Computed values

With ωB97X-D3(BJ), we obtain for the gas-phase abstraction reaction of H atoms with InCl₃ to give InCl₂ and HCl a R_In–Cl (reacting bond in reactant 1) of 2.28 Å, a Mayer bond order of the first reactant's reacting indium–chlorine bond of 1.06 and an In Hirshfeld charge (first reactant) of 0.67 e.